Simulation summary

Task: estimate the PBE0-D3(BJ)//ωB97X-D3(BJ) result for gaseous IrFCl2 (name: dichlorofluoroiridium) (remark: not checked against measurements).
Answer: vertical ionization energy 10.01 eV, vertical electron affinity 2.94 eV, adiabatic electron affinity 3.15 eV and anion vertical detachment energy 3.39 eV

Task: estimate the r²SCAN+rVV10 result for the (31$\bar{4}$0)-plane 180° domain wall of wz-AlN (IDB* structure, kink-kink separation 3.5 cells, kink-mediated wall motion using the existing kinks, ε$_{biax}$ = -4% (⊥ polar axis)) (remark: this method missed its lab check).
Answer: expansion across the wall 2 pm